Calculations on Cl substituting for Se (site 4 of 6) in HfTaSe3Te (Pm) (1 in 12) with MACE-MPA-0 (machine-learned potential) (remark: doubtful: it includes the strain energy of another functional's geometry) yield a substitution energy of -0.40 eV.